CrCuF5 (space group C2/c)
functional: r2SCAN+U
magnitude of CQ(Cr): 11.8 MHz
Cr NQR frequency ν_NQR (highest line): 6.49 MHz

HgMnI2 (space group R-3m)
functional: r2SCAN+U+rVV10
magnitude of CQ(I): 14.4 MHz
I NQR frequency ν_NQR (highest line): 4.33 MHz

AlNi9Cr2 (space group P4/mmm)
functional: DFT (r2SCAN)
magnitude of CQ(Al): 0.248 MHz
Al NQR frequency ν_NQR (highest line): 0.074 MHz

Th(SO4)2·9H2O (space group P21/m)
functional: r2SCAN+rVV10
magnitude of CQ(S): 1.93 MHz
S NQR frequency ν_NQR (highest line): 1.02 MHz

AlNaCs2P2 (space group Ibam)
functional: r2SCAN+rVV10
magnitude of CQ(Na): 3.47 MHz
Na NQR frequency ν_NQR (highest line): 1.85 MHz
EFG tensor eigenvalue Vzz for Al: -0.23 ×10²¹ V/m²
asymmetry parameter η of the Al EFG tensor: 0.87
magnitude of CQ(Al): 0.831 MHz
Al NQR frequency ν_NQR (highest line): 0.225 MHz

La2ONBr (space group C2/m)
functional: DFT (r2SCAN)
magnitude of CQ(N): 0.859 MHz
N NQR frequency ν_NQR (highest line): 0.798 MHz
EFG tensor eigenvalue Vzz for Br: 1.89 ×10²¹ V/m²
asymmetry parameter η of the Br EFG tensor: 0.93
magnitude of CQ(Br): 14.1 MHz
Br NQR frequency ν_NQR (highest line): 7.98 MHz

SrMgAlSn2 (space group I-4m2)
functional: DFT (r2SCAN)
magnitude of CQ(Mg): 0.888 MHz
Mg NQR frequency ν_NQR (highest line): 0.266 MHz
EFG tensor eigenvalue Vzz for Al: 0.75 ×10²¹ V/m²
asymmetry parameter η of the Al EFG tensor: 0.00
magnitude of CQ(Al): 2.64 MHz
Al NQR frequency ν_NQR (highest line): 0.792 MHz

Ga3Y10As3 (space group P-62m)
functional: DFT (r2SCAN)
magnitude of CQ(As): 45.8 MHz
As NQR frequency ν_NQR (highest line): 23.7 MHz

Rh6BaGe3Si (space group P-6m2)
functional: DFT (r2SCAN)
magnitude of CQ(Ge): 39.1 MHz
Ge NQR frequency ν_NQR (highest line): 6.51 MHz
EFG tensor eigenvalue Vzz for Si: 0.69 ×10²¹ V/m²
asymmetry parameter η of the Si EFG tensor: 0.00

Ga6Ba5H2 (space group P-3c1)
functional: DFT (r2SCAN)
magnitude of CQ(H): 0.0036 MHz
H NQR frequency ν_NQR (highest line): 0.0027 MHz

LaMgB3O7 (space group Cmme)
functional: DFT (r2SCAN)
magnitude of CQ(Mg): 11.3 MHz
Mg NQR frequency ν_NQR (highest line): 3.05 MHz

MgMnInS4 (space group Imma)
functional: DFT (r2SCAN)
magnitude of CQ(Mn): 8.43 MHz
Mn NQR frequency ν_NQR (highest line): 2.42 MHz
EFG tensor eigenvalue Vzz for In: -2.79 ×10²¹ V/m²
asymmetry parameter η of the In EFG tensor: 0.22
magnitude of CQ(In): 52.1 MHz
In NQR frequency ν_NQR (highest line): 8.65 MHz

Cs2Rb2CdSb2 (space group R-3m)
functional: r2SCAN+rVV10
magnitude of CQ(Sb): 209 MHz
Sb NQR frequency ν_NQR (highest line): 62.7 MHz

WVNb (space group Imma)
functional: DFT (r2SCAN)
magnitude of CQ(V): 2.91 MHz
V NQR frequency ν_NQR (highest line): 0.617 MHz
EFG tensor eigenvalue Vzz for W: 5.74 ×10²¹ V/m²
asymmetry parameter η of the W EFG tensor: 0.87

LaGaSi (space group P3m1)
functional: DFT (r2SCAN)
magnitude of CQ(Ga): 8.30 MHz
Ga NQR frequency ν_NQR (highest line): 4.15 MHz
EFG tensor eigenvalue Vzz for Si: -1.98 ×10²¹ V/m²
asymmetry parameter η of the Si EFG tensor: 0.00

ordered Zr0.5Ti0.5Sb (space group P21)
functional: DFT (r2SCAN)
magnitude of CQ(Ti): 9.77 MHz
Ti NQR frequency ν_NQR (highest line): 2.08 MHz